ScZrNi2(110) surface (Fm-3m), 11.1 Å thick film by r²SCAN+rVV10 → D(E) averaged from about 0.2 eV below to about 0.2 eV above E_F 0.799 states/eV per atom